First-principles data

According to DFT (LDA), InGaBi2 (space group R3m) has an electronic density of states near the Fermi level (within about 0.4 eV) of 0.145 states/eV per atom.